formula & symmetry & method & electron effective mass [m₀] \\
\hline
Ge$_2$N$_3$Rb & Cmc2$_1$ & r2SCAN & 0.23 \\